Computed values

Within r2SCAN+rVV10, LiTlLaTe4 in P4/nmm is found to have a density ρ of 6.65 g/cm³, a decomposition energy (negative if stable) of 12 meV atom⁻¹, an atomization energy per atom of 3.62 eV/atom and a N(E_F) of 0.28 per eV per atom. orthorhombic distrontium cuprate in No. 71 was studied in r2SCAN+rVV10, where its density ρ equals 5.55 g/cm³, its decomposition energy (negative if stable) equals -35 meV atom⁻¹ and its atomization energy per atom equals 5.14 eV/atom. monoclinic thallium hafnium fluoride TlHfF₅ in No. 14 was studied in DFT (r2SCAN), where its density ρ equals 7.65 g/cm³, its decomposition energy (negative if stable) equals -19 meV atom⁻¹ and its atomization energy per atom equals 5.35 eV/atom. Within DFT (r2SCAN), tetragonal intermetallic Pr₂Pd₂Cd in No. 127 is found to have a density ρ of 8.37 g/cm³, a decomposition energy (negative if stable) of -10 meV atom⁻¹ and a N(E_F) of 0.60 per eV per atom. Within DFT (r2SCAN), tetragonal neodymium iridium silicide NdIrSi₃ in No. 107 is found to have a density ρ of 7.89 g/cm³, a decomposition energy (negative if stable) of -39 meV atom⁻¹ and a N(E_F) of 0.27 per eV per atom. Within DFT (r2SCAN), monoclinic palladium telluride PdTe₅ in No. 10 is found to have a density ρ of 6.97 g/cm³, a decomposition energy (negative if stable) of 33 meV atom⁻¹, an atomization energy per atom of 2.71 eV/atom and a N(E_F) of 0.38 per eV per atom. Within DFT (r2SCAN), Heusler GeMnNi₂ is found to have a density ρ of 8.48 g/cm³, a decomposition energy (negative if stable) of 27 meV atom⁻¹, an atomization energy per atom of 4.38 eV/atom and a N(E_F) of 0.52 per eV per atom. CrSbO4 in Cmmm was studied in r2SCAN+U, where its density ρ equals 6.09 g/cm³ and its decomposition energy (negative if stable) equals 10 meV atom⁻¹. tetragonal cerium manganese germanide CeMnGe in No. 129 was studied in DFT (r2SCAN), where its density ρ equals 6.77 g/cm³, its decomposition energy (negative if stable) equals -33 meV atom⁻¹, its atomization energy per atom equals 4.34 eV/atom and its N(E_F) equals 0.32 per eV per atom. hexagonal CSiTiV in No. 187 was studied in DFT (r2SCAN), where its density ρ equals 4.81 g/cm³, its decomposition energy (negative if stable) equals 76 meV atom⁻¹, its atomization energy per atom equals 6.11 eV/atom and its N(E_F) equals 0.48 per eV per atom. Within DFT (r2SCAN), La2HfN3 in Immm is found to have a density ρ of 8.14 g/cm³, an atomization energy per atom of 6.31 eV/atom and a N(E_F) of 0.101 per eV per atom. Within r2SCAN+rVV10, telluronevskite (Bi₃Se₂Te) is found to have a density ρ of 7.98 g/cm³, a decomposition energy (negative if stable) of 2 meV atom⁻¹, an atomization energy per atom of 2.91 eV/atom and a N(E_F) of 0.05 per eV per atom. Within DFT (r2SCAN), monoclinic Ag₂O₄SiZn in No. 7 is found to have a density ρ of 5.96 g/cm³, a decomposition energy (negative if stable) of 15 meV atom⁻¹ and an atomization energy per atom of 4.49 eV/atom. tetragonal Sc₃SiTe₂ in No. 139 was studied in DFT (r2SCAN), where its density ρ equals 4.80 g/cm³, its decomposition energy (negative if stable) equals 60 meV atom⁻¹, its atomization energy per atom equals 4.69 eV/atom and its N(E_F) equals 0.40 per eV per atom. SnSbTe3 in P21/m was studied in r2SCAN+rVV10, where its density ρ equals 6.40 g/cm³, its decomposition energy (negative if stable) equals 8 meV atom⁻¹, its atomization energy per atom equals 2.93 eV/atom and its N(E_F) equals 0.47 per eV per atom. Within DFT (r2SCAN), monoclinic BGe₆Si₆Ti₁₂ in No. 6 (no spin) is found to have a density ρ of 5.26 g/cm³, an atomization energy per atom of 5.18 eV/atom and a N(E_F) of 0.372 per eV per atom. Within DFT (r2SCAN), monoclinic strontium calcium oxide Sr₅CaO₆ in No. 12 is found to have a density ρ of 4.78 g/cm³, a decomposition energy (negative if stable) of 17 meV atom⁻¹ and an atomization energy per atom of 5.34 eV/atom. cubic intermetallic ScTl₃ in No. 221 was studied in DFT (r2SCAN), where its density ρ equals 10.97 g/cm³, its decomposition energy (negative if stable) equals 57 meV atom⁻¹, its atomization energy per atom equals 2.68 eV/atom and its N(E_F) equals 0.53 per eV per atom. Within r2SCAN+U, monoclinic erbium vanadium oxide ErV₃O₉ in No. 15 is found to have a density ρ of 3.30 g/cm³ and a decomposition energy (negative if stable) of 34 meV atom⁻¹. Within DFT (r2SCAN), tetragonal intermetallic GdRhIn₅ in No. 123 is found to have a density ρ of 8.62 g/cm³, a decomposition energy (negative if stable) of -26 meV atom⁻¹, an atomization energy per atom of 3.61 eV/atom and a N(E_F) of 0.31 per eV per atom. monoclinic platinum aluminum germanide Pt₄AlGe₃ in No. 6 was studied in DFT (r2SCAN), where its density ρ equals 13.18 g/cm³, its decomposition energy (negative if stable) equals -2 meV atom⁻¹, its atomization energy per atom equals 5.38 eV/atom and its N(E_F) equals 0.22 per eV per atom. triclinic intermetallic La₂₇MnIr₁₇ in No. 1 was studied in DFT (r2SCAN), where its density ρ equals 9.68 g/cm³, its decomposition energy (negative if stable) equals 38 meV atom⁻¹, its atomization energy per atom equals 5.80 eV/atom and its N(E_F) equals 0.76 per eV per atom. Within DFT (r2SCAN), monoclinic niobium nickel germanide Nb₂NiGe₂ in No. 12 is found to have a density ρ of 8.56 g/cm³, an atomization energy per atom of 5.52 eV/atom and a N(E_F) of 0.209 per eV per atom. monoclinic iron niobium vanadium selenide Fe₂Nb₅VSe₂₀ in No. 6 was studied in r2SCAN+rVV10, where its density ρ equals 6.00 g/cm³, its decomposition energy (negative if stable) equals 14 meV atom⁻¹, its atomization energy per atom equals 4.39 eV/atom and its N(E_F) equals 0.31 per eV per atom. In2Ti2O7 in Pnma (no spin) was studied in DFT (r2SCAN), where its density ρ equals 5.90 g/cm³ and its atomization energy per atom equals 5.68 eV/atom. Sr2FeWO6 in P21/c was studied in r2SCAN+U, where its density ρ equals 6.69 g/cm³ and its decomposition energy (negative if stable) equals -20 meV atom⁻¹. HfNb2C2N in Immm was studied in DFT (r2SCAN), where its density ρ equals 9.70 g/cm³, its atomization energy per atom equals 7.58 eV/atom and its N(E_F) equals 0.319 per eV per atom. Within DFT (r2SCAN), Ag2CdIn2S5 in C2221 is found to have a density ρ of 4.82 g/cm³, a decomposition energy (negative if stable) of 2 meV atom⁻¹ and an atomization energy per atom of 3.26 eV/atom. rhombohedral Sb₄SeTe₂ in No. 166 was studied in DFT (r2SCAN), where its density ρ equals 6.02 g/cm³, its decomposition energy (negative if stable) equals 2 meV atom⁻¹, its atomization energy per atom equals 2.60 eV/atom and its N(E_F) equals 0.04 per eV per atom. Within r2SCAN+rVV10, rhombohedral bismuth tin telluride Bi₂SnTe₄ in No. 166 is found to have a density ρ of 7.30 g/cm³, a decomposition energy (negative if stable) of -4 meV atom⁻¹ and an atomization energy per atom of 2.91 eV/atom. As measured, it has a density of 7.49 g/cm³ (trigonal, calculated from lattice parameters). Within DFT (r2SCAN), monoclinic CIr₈La₈O₂₄ in No. 6 (no spin) is found to have a density ρ of 9.83 g/cm³ and an atomization energy per atom of 6.12 eV/atom. TiNbSn in Cmcm (no spin) was studied in DFT (r2SCAN), where its density ρ equals 7.72 g/cm³, its atomization energy per atom equals 5.11 eV/atom and its N(E_F) equals 0.655 per eV per atom.